First-principles data

Within BEEF-vdW, a neutral Ce vacancy (17-fold site) in Ce5Fe2B6 in R-3m (52-atom cell, from the pure elements) (remark: doubtful: it includes the strain energy of another functional's geometry) is found to have a defect formation energy of 1.83 eV.
Within DFT (PBEsol), a (1 0 1)-oriented WMo4Si3 surface in I4/mcm (8.7 Å thick film) is found to have an electronic density of states near the Fermi level (within about 0.2 eV) of 0.824 states/eV per atom.
Within r2SCAN+rVV10, MnPdO4 in C2/m (remark: not the ground state) is found to have a cell volume per atom of 10.8 Å3/atom.
a (0 0 1)-oriented Gd2SCl4 surface in C2/c (3.4 Å thick film) was studied in HISS, where its calculated band gap Eg equals 3.86 eV.
Within DFT (PBEsol), a neutral I-on-Br antisite (5-fold site) in Cs2ThBr5I in I4mm (36-atom cell, from the pure elements) is found to have a defect formation energy of 0.53 eV.
A zinc-for-germanium substitution in Ni2Ge in P63/mmc (1/12 substitution) was studied in r2SCAN meta-GGA, where its electronic density of states near the Fermi level (within about 0.4 eV) equals 0.552 states/eV per atom.
The (100) surface of Nb2CuSi2 in Immm (12.8 Å film) was studied in DFT (PBEsol), where its electron work function equals 4.35 eV.
a (0 1 0)-oriented SrSn5Te6 surface in C2/m (20.2 Å thick film) was studied in r2SCAN meta-GGA, where its E_vac − E_VBM equals 4.84 eV.
Within rev-vdW-DF2, a boron-for-tin substitution in 4H-SnS2 in P63mc (1/8 substitution) (remark: doubtful: it includes the strain energy of another functional's geometry) is found to have a ΔE_sub of 2.62 eV.
Within DFT (PBEsol), neutral antisite nickel on the lanthanum sublattice in La2Ni4AgSi3 in P-4m2 (cell size N_atoms = 30) is found to have an electronic density of states near the Fermi level (within about 0.4 eV) of 0.606 states/eV per atom.
Within DFT (PBEsol), neutral hydrogen in an interstitial position in WCr4 in I4/m (cell size N_atoms = 25) is found to have an electronic density of states near the Fermi level (within about 0.4 eV) of 0.789 states/eV per atom.
Within HSE06 hybrid DFT, a (1 0 0)-oriented CaMgSi2P4 surface in I-4 (12.6 Å thick film) (remark: doubtful: it includes the strain energy of another functional's geometry) is found to have a surface energy σ of 0.79 J/m².